amorphous InGaZnO4 generated with a cooling rate of 3 K/ps, O atom (bonded to 1 In, 1 Ga and 1 Zn; 1.74 Å from the defect) at interstitial H (charge -1; as a hydroxyl; nearest metals Ga at 2.4 Å, Zn at 2.5 Å, Zn at 2.6 Å, In at 2.7 Å and In at 2.8 Å) / DFT (r2SCAN) (remark: such values missed their lab check; a learned potential made the glass; metals trap two of the electrons, and in HSE06 such forms are almost never as stable as charge +1; includes a lasting rearrangement of the glass; the sign means little, as η is near 1) / C_Q(¹⁷O) -3.94 MHz / electric field gradient asymmetry parameter 0.95